First-principles data

GaCu2EuSr2O7 (Ima2, orthorhombic); r²SCAN; elastic tensor component C44 67.1 GPa; elastic tensor component C55 51.4 GPa; elastic tensor component C66 55.2 GPa
Dy2OS2 (P21/c, monoclinic); r²SCAN; elastic tensor component C44 52.8 GPa; elastic tensor component C55 40.8 GPa; elastic tensor component C66 60.2 GPa; elastic tensor component C15 -12.8 GPa; elastic tensor component C25 -2.2 GPa; elastic tensor component C35 -6.8 GPa